- HgNi2Si (P4/mmm), at a pressure of 16 GPa: GGA-PBE volumetric change -8.791 %